First-principles data

monoclinic hafnium dioxide, La_Hf–C_O pair, charge -2, spin 1/2, on the O site with 4 Hf at a mean 2.20 Å, about C1 symmetry, nucleus: O with 2 Hf at 1.97 to 2.05 Å and 1 La at 2.27 Å, 4.43 Å from the atom with the most spin by r2SCAN on HSE06 geometries -> ¹⁷O quadrupolar coupling constant C_Q 1.63 MHz, atomic spin population (Voronoi partitioning) 0.015 electrons
monoclinic ZrO2 (space group P21/c), Si on Zr's site next to interstitial O, charge -1, spin 1/2, about C1 symmetry, nucleus: O with 1 Si at 1.63 Å and 1 Zr at 2.26 Å, part of the defect and with the most spin by r2SCAN on HSE06 geometries (remark: this charge is never the stable one) -> ¹⁷O quadrupolar coupling constant C_Q -6.15 MHz, atomic spin population (Voronoi partitioning) 0.459 electrons
α-quartz silicon dioxide (space group P3₂21), Ir_Si defect, charge -2, spin 1/2, about C1 symmetry, nucleus: O with 1 Si at 1.58 Å and 1 Ir at 2.05 Å, part of the defect, 2.05 Å from the atom with the most spin by DD-PBE0 on HSE06 geometries (remark: the sign means little, as η is near 1) -> ¹⁷O quadrupolar coupling constant C_Q -3.54 MHz
magnesia, Sc_Mg–B_Mg pair, charge +1, spin 1/2, about Cs symmetry, nucleus: O with 4 Mg at 1.98 to 2.12 Å and 1 Sc at 2.04 Å, 2.76 Å from the atom with the most spin, mean of 2 alike by r2SCAN on HSE06 geometries -> ¹⁷O quadrupolar coupling constant C_Q 1.48 MHz, atomic spin population (Voronoi partitioning) 0.044 electrons